Computed values

Q: What does PBEsol on r2SCAN+rVV10 geometries give for rutile TiO2 ((100) film strained 25% of the way to the lattice of SnO2, space group Pnn2, the ideal rutile cell's axes) (remark: this method missed its lab check)?
A: The electronic dielectric constant along a is 7.41, the optical dielectric constant along the b axis is 7.61 and the optical permittivity ε∞ along c is 8.69.

Task: estimate the PBEsol on r2SCAN+rVV10 geometries result for perovskite-type SrTiO₃ in which lanthanum replaces 2 of the strontium atoms and aluminum replaces 2 of the titanium atoms in 8 formula units (one quasi-random cell, stress-free, space group Amm2, pseudocubic axes a ≤ b ≤ c) (remark: this method missed its lab check).
Answer: electronic dielectric constant along a 5.80, optical dielectric constant along the b axis 5.74 and optical permittivity ε∞ along c 5.74